DFT results

We ran PBE on tetragonal UMg2Au2 [I4/mmm, no. 139] and found that its formation energy from the elements is -0.23 eV per atom.
When PbMg2F6 [C2/m] is calculated with HSE06, the formation energy from the elements is -3.24 eV per atom.